DFT results

[r2SCAN+rVV10] ZrAsS (011) (Immm, orthorhombic): adsorption energy of undissociated H₂ with the run's XC functional = -0.14 eV
[band alignment (HSE06, as a correction to r2SCAN+rVV10)] wurtz-stannite Li₂CdGeS₄ (010): HSE06 limiting barrier height for carriers from InP = 0.97 eV, hybrid-functional (HSE06) hole barrier ΔE_v from InP for the most stable surface = 1.11 eV, HSE06 conduction band offset relative to InP for the most stable surface = 0.97 eV
[r2SCAN] W₄B₃ (Pc, monoclinic): magnetic moment per atom = 0.00 μ_B/atom
[r2SCAN] PbTiO₄ (221) (P2/c, monoclinic): surface energy σ = 0.93 J m-2